formula; space group; case; functional; remark; result
cubic NiAl (nickel monoaluminide); Pm-3m; niobium impurity atoms dissolved, Δμ_i ≤ 0 and vacancy E_f ≥ 0 as the only bounds on the rich limits, no limits from other compounds; DFT-r2SCAN; "this method missed its lab check; this route is in doubt"; "equilibrium activation energy for diffusion by the Ni vacancy mechanism, relative to its most stable site (Ni-rich limit) 6.17 eV; equilibrium E_a for Al-vacancy-assisted diffusion from the ground-state site, Ni-rich 2.75 eV; equilibrium E_a for Ni-vacancy-assisted diffusion from the ground-state site, Al-rich 3.00 eV; equilibrium activation energy for diffusion by the Al vacancy mechanism, relative to its most stable site (Al-rich limit) 3.80 eV"
orthorhombic Ni2Si (dinickel silicide); Pnma; rhodium impurity atoms dissolved, Δμ_i ≤ 0 and vacancy E_f ≥ 0 as the only bounds on the rich limits, no limits from other compounds; PBEsol on r²SCAN geometries; the same calculation in r2SCAN missed its lab check; "equilibrium activation energy for diffusion by the Ni vacancy mechanism, relative to its most stable site (Ni-rich limit) 2.44 eV; equilibrium E_a for Ni-vacancy-assisted diffusion from the ground-state site, Si-rich 1.51 eV"
Ni2Al3; P-3m1; dissolved Mn, rich limits set by the pure elements or spontaneous vacancies, ignoring other compounds; optB86b-vdW on r²SCAN geometries; "the same calculation in r2SCAN missed its lab check; this route is in doubt"; "equilibrium activation energy for diffusion by the Ni vacancy mechanism, relative to its most stable site (Ni-rich limit) 5.52 eV; equilibrium E_a for Al-vacancy-assisted diffusion from the ground-state site, Ni-rich 2.59 eV; equilibrium E_a for Ni-vacancy-assisted diffusion from the ground-state site, Al-rich 2.64 eV; equilibrium activation energy for diffusion by the Al vacancy mechanism, relative to its most stable site (Al-rich limit) 4.85 eV"